LaAsS (Pnma) / r²SCAN+rVV10 / shear modulus: 46 GPa / Young's modulus: 115 GPa